compound & space group & case & method & remark & result \\
\hline
SrInAlTe₄ & P4/nbm & - & DFT-r2SCAN & - & directionally averaged hole effective mass (harmonic mean) 0.606 m0 \\
CoPd2 & Immm & (001) surface, 4.0 Å film & BLYP & - & vacuum work function 4.20 eV \\
TaW₃ & Immm & - & EAM (force field) & - & shear modulus (VRH average) 130.2 GPa; isotropic Young's modulus in the Voigt–Reuss–Hill (VRH) scheme 337.2 GPa; ν_H 0.295; longitudinal acoustic velocity (polycrystalline average) 4.898 km/s; v_t (polycrystal) 2.642 km/s; Debye temperature from elastic constants 346.3 K \\
AgAl₃ & Pmmn & (100) face, 7.3 Å slab & vdW-DF-cx & doubtful & density of states N(E) averaged over approximately E_F ± 0.2 eV 0.252 states/eV per atom \\
Ga₃AlAs₃Sb & R3m & - & mBEEF & doubtful: the gap is so narrow that the bands may be inverted & effective mass of electrons 0.05 m0 \\
Mg₆LaCu₂ & P4/mmm & - & DFT-PBEsol & - & density of states N(E) averaged over approximately E_F ± 0.4 eV 0.568 states/eV per atom \\
NbWMo & I4mm & - & r2SCAN+SOC & - & atomic volume 16.4 Å³ per atom \\
RuPt₂Al₄ & R3̄m & - & PET-MAD-S 1.6 (machine-learned potential) & - & E_form -1.01 eV per atom \\
Mg3Y3Au2Cu & P-62m & - & DFT-r2SCAN & - & density of states N(E) averaged over approximately E_F ± 0.2 eV 0.730 states/eV per atom \\
SbAs₃Te₆ & P2₁/m & Si atom occupying a Sb lattice site (Si_Sb), substituted fraction x = 1/4 & HSE06+D3(BJ) & doubtful: it includes the strain energy of another functional's geometry & energy of substitution 0.81 eV \\
BaAg₂SiSe₂Te₂ & Fmm2 & (110) face, 3.6 Å slab & DFT-PBEsol & - & VBM depth below vacuum 5.29 eV \\
Ba₃In₂As₃P & Cm & - & DFT-r2SCAN & - & atomic volume 31.5 Å³ per atom \\
zirconium germanate & I4₁/amd & - & DFT-r2SCAN & - & E_form -2.78 eV per atom \\
CaLa₂Si₂ & P4/mbm & - & DFT-r2SCAN & - & a 7.817 Å; cell length c 4.534 Å \\
HfTaCN & P3m1 & O substituting for C, 1 in 9 & DFT-PBEsol & - & density of states N(E) averaged over approximately E_F ± 0.4 eV 0.253 states/eV per atom \\
W₂RhCo & I4/mmm & Ni atom occupying a Rh lattice site (Ni_Rh), substituted fraction x = 1/8 & DFT-r2SCAN & - & density of states N(E) averaged over approximately E_F ± 0.4 eV 0.572 states/eV per atom \\
MgZr₂N & R3m & neutral missing Mg atom (v_Mg), 28-atom supercell & DFT-r2SCAN & - & density of states N(E) averaged over approximately E_F ± 0.4 eV 0.637 states/eV per atom \\
YRh₂Sn & P6₃/mmc & (101̄0) face, 11.5 Å slab & DFT-PBEsol & - & theoretical E_gap 0.00 eV \\
Si₃Ge₂Sn & I4̄m2 & (100) face, film thickness: 8.0 Å, termination: H & DFT (LDA) & doubtful: it includes the strain energy of another functional's geometry & γ (relative to bulk and molecular H₂) 0.189 J/m^2 \\
La₄RhGa₃ & Pmm2 & - & DFT-r2SCAN & - & density of states N(E) averaged over approximately E_F ± 0.4 eV 0.882 states/eV per atom \\
AuAg₄ & I4/mmm & (101) face, 8.5 Å slab & DFT-PBEsol & - & vacuum work function 4.40 eV \\
Na2CN2 & C2/m & (100) surface, 7.1 Å film & DFT-r2SCAN & - & electron affinity 1.42 eV \\
Ta₂CN & Cmc2₁ & (110) face, 8.2 Å slab & DFT-HSE06 & doubtful: it includes the strain energy of another functional's geometry & specific surface energy 2.89 J/m^2 \\
Ti₂VSn & P4/mmm & - & DFT-r2SCAN & - & density of states N(E) averaged over approximately E_F ± 0.2 eV 0.731 states/eV per atom; average band velocity magnitude at E_F 3.288 10⁵ m/s \\
Zn₂GeSiN₄ & I4̄2m & neutral missing Si atom (v_Si), 40-atom supercell & WC & - & total spin moment per cell 3.999 Bohr magnetons; highest spin magnetic moment among all atomic sites 0.258 Bohr magnetons \\
MnFe₂F₈ & I4̄2m & (101) face, 13.0 Å slab & LDA+U & not the ground state & highest spin magnetic moment among all atomic sites 4.600 Bohr magnetons \\
ZrIr₄Sn₆ & - & (001)-oriented film, thickness ≈ 10 Å, indices referred to the ordered cell & DFT (LDA) & - & vacuum work function 4.63 eV \\
BaNiGe₂ & R3̄m & (101̄0) face, 11.7 Å slab & MACE-MPA-0 (machine-learned potential) & - & specific surface energy 0.72 J/m^2 \\
Ti₆CSb₂ & P6̄2m & neutral interstitial N (Nᵢ), 27-atom supercell, referenced to the pure elements & optPBE-vdW & doubtful: it includes the strain energy of another functional's geometry & formation energy E_f -1.63 eV \\
BeHgPb2S4 & P-42m & - & DFT-HSE06 & doubtful: it includes the strain energy of another functional's geometry & enthalpy of mixing ΔH_mix from the P4̄3m end members BeHg₃S₄ and BePb₃S₄ 14.94 meV per atom \\
ScPdCuSn & F4̄3m & - & DFT-PBEsol & without LO-TO splitting & highest optical phonon frequency at Γ 220 1/cm \\
Pb₃SSe₂ & P1̄ & neutral missing Pb atom (v_Pb) (site 1 of 4), 24-atom supercell & DFT-HSE06 & - & theoretical largest E_g near the Fermi energy 0.919 eV; theoretical gap between the highest occupied and lowest unoccupied levels 0.000 eV \\